Formula & Symmetry & Functional & Result \\
\hline
Mo2BiAgO8 & I-4 & PBE+U & mean electron effective mass 1.57 m_e \\
In4Ag3Sb & Pm & PBEsol & bulk modulus 50 GPa \\